First-principles data

formula; space group; case; theory; remark; result
Zr4Se3Te5; Pm, #6; constrained to the Mo4Se3Te5 lattice; PBE; doubtful; density of states within about 0.4 eV of the Fermi energy 0.808 states/eV per atom
VNbO4; P-421m, #113; -; r2SCAN+rVV10; -; "density of states within about 0.4 eV of the Fermi energy 0.204 states/eV per atom; spin polarisation near the Fermi level 96.00 %; max. atomic spin moment ms 1.711 μB"
Co8GeSi7; Pm, #6; -; r2SCAN; -; "density of states within about 0.4 eV of the Fermi energy 0.302 states/eV per atom; spin polarisation near the Fermi level -8.12 %; max. atomic spin moment ms 0.574 μB"
L12 MnPt3; Pm-3m; no spin; optB88-vdW; -; "density of states within about 0.4 eV of the Fermi energy 2.017 states/eV per atom; total energy relative to the ferromagnetically initialized calculation 1347 meV per Mn atom"
HfZr2SnTe8; Cm, #8; -; r2SCAN+D3(BJ); -; density of states within about 0.4 eV of the Fermi energy 0.314 states/eV per atom
TaNbC2; P-6m2, #187; -; LDA; -; density of states within about 0.4 eV of the Fermi energy 0.745 states/eV per atom
TiRuIr2O8; Pmmm; -; PBEsol; -; density of states within about 0.4 eV of the Fermi energy 0.528 states/eV per atom
NbV3O8; Cmmm, #65; shear strain of +6.75% between the [001] and [100] directions; LDA; -; "density of states within about 0.4 eV of the Fermi energy 0.518 states/eV per atom; spin polarisation near the Fermi level 70.47 %; max. atomic spin moment ms 1.020 μB"
W2GeSi3; C2/m, #12; uniaxial strain ε = +0.5% along [100]; PBE; -; density of states within about 0.4 eV of the Fermi energy 0.160 states/eV per atom
Nb2TiVO8; Cm, #8; uniaxial strain ε = +0.75% along [001]; LDA; -; "density of states within about 0.4 eV of the Fermi energy 0.442 states/eV per atom; spin polarisation near the Fermi level 46.26 %; max. atomic spin moment ms 1.227 μB; E(ε) − E(0) 0.365 meV/atom; σ_uniaxial (tensile > 0) 1.339 GPa"
LaNi3; R-3m, #166; +1% biaxial strain in (0001), no Poisson relaxation; PBE; doubtful; density of states within about 0.4 eV of the Fermi energy 0.854 states/eV per atom
TiNiSi-type MnNiSi; -; -; PBE; -; "density of states within about 0.4 eV of the Fermi energy 0.430 states/eV per atom; spin polarisation near the Fermi level -41.52 %; max. atomic spin moment ms 3.009 μB"
WMo2ReS8; P3m1, #156; +1% biaxial strain in (0001), no Poisson relaxation; PBE+D3(BJ); -; "density of states within about 0.4 eV of the Fermi energy 0.264 states/eV per atom; spin polarisation near the Fermi level 15.92 %; max. atomic spin moment ms 0.345 μB; E(ε) − E(0) 1.570 meV/atom; avg. in-plane stress (+ = tension) 2.035 GPa"
In6GaTe6Se; R3m, #160; +2% (0001) biaxial strain; PBE; -; density of states within about 0.4 eV of the Fermi energy 0.410 states/eV per atom
CuInSiO4; I212121, #24; P = 3 GPa; SCAN; -; density of states within about 0.4 eV of the Fermi energy 0.349 states/eV per atom
CoNi3Si8; Pmmm, #47; shear strain of +3.38% between the [001] and [100] directions; RPBE; -; "density of states within about 0.4 eV of the Fermi energy 0.228 states/eV per atom; E(ε) − E(0) 1.647 meV/atom; shear stress component 1.167 GPa"
Ag3NbSe4; Ima2, #46; -; PBE; -; density of states within about 0.4 eV of the Fermi energy 0.314 states/eV per atom
Au3Al2GaSe6; Cm, #8; -; PBEsol; -; density of states within about 0.4 eV of the Fermi energy 0.264 states/eV per atom